formula & symmetry & system & method & remark & result \\
\hline
CaCu2Ga3 & P6/mmm, no. 191 & - & PET-OMAD-S (machine-learned potential) & - & lowest zone-centre optic mode frequency (negative when imaginary) 55.14 1/cm \\
CdB2GeO6 & R-3, no. 148 & - & r²SCAN & - & ΔE_f -2.14 eV/atom \\
VSnS3Se & P3m1, no. 156 & - & rVV10 & without LO-TO splitting & maximum zone-center phonon frequency (no LO-TO splitting) 350 1/cm \\
Rb2KPdCl6 & I4/m & - & r²SCAN & - & average volume per atom 29.7 Å³/atom \\
ordered LaAl0.75Ga0.25 & Cm, no. 8 & - & r²SCAN & - & average volume per atom 29.4 Å³/atom \\
AgCuCl6 & R-3, no. 148 & - & HSE06 & doubtful: a missing or small moment may come from starting with too little spin, or none & DOS within ~0.2 eV of E_F 0.327 states/eV per atom \\
V5Ni & P2/m, no. 10 & +0.5% equibiaxial strain in (001) & PET-OMat-S (machine-learned potential) & - & E(ε) − E(0) 0.462 meV atom⁻¹; average of the two in-plane principal stresses (tension taken as positive) 1.139 GPa \\
ordered Rb1.25Na0.75S & Pm, no. 6 & - & r2SCANh & - & calculated minimum direct band gap 2.819 eV \\